| Formula | Space group | Case | Method | Remark | Result |
|---|---|---|---|---|---|
| monoclinic YBS3 | C2/m, No. 12 | +2.25% biaxial strain in the (001) plane | GGA-PBEsol | - | energy relative to the unstrained cell 7.307 meV/atom; mean in-plane stress, positive in tension 2.969 GPa |
| trigonal MoVS2Se2 | P3m1, No. 156 | at 3 GPa | rVV10 | without LO-TO splitting | highest zone-center phonon 411 cm⁻¹ |
| YScGa2N4 | P4/mmm | - | revTPSS | - | density of states within about 0.2 eV of the Fermi level 0.099 states/eV per atom |
| monoclinic Nb3V2Cr | P2/m, No. 10 | - | HSE | - | density of states within about 0.4 eV of the Fermi level 0.874 states/eV per atom |